DFT results

Compound & Space group & Case & Method & Surface energy σ [J/m2] \\
\hline
MoZn4In7Sn4Sb16 & P-4 & (102) surface & r2SCAN+rVV10 & 0.62 \\
RhVO4 & Cmcm & (010) surface & r2SCAN+U & 1.26 \\
BiScS3 & R3c & (01-12) surface & r2SCAN & 0.39 \\
Ba2Ga2Se5 & Pbca, orthorhombic & (210)-oriented surface & r2SCAN+rVV10 & 0.58 \\
MnCo2 & I4/mmm & (102) surface & r2SCAN & 2.55 \\
BaLaSbO & P4/nmm, tetragonal & (110)-oriented surface & r2SCAN+rVV10 & 0.68 \\
Ca4Cu3Ga & Pm, monoclinic & (10-1)-oriented surface & r2SCAN & 0.68 \\
V4ZnSi7 & C2/c, monoclinic & (100)-oriented surface & r2SCAN & 2.20 \\
B14As3P11 & P-4m2, tetragonal & (100)-oriented surface & r2SCAN+rVV10 & 2.16 \\
Ca2Cu2Al & Immm, orthorhombic & (211)-oriented surface & r2SCAN & 0.89 \\
L11 PtCu & - & (0001)-oriented surface & r2SCAN & 1.71 \\
Ag2MgGeSe4 & I-4 & (110) surface & r2SCAN & 0.50 \\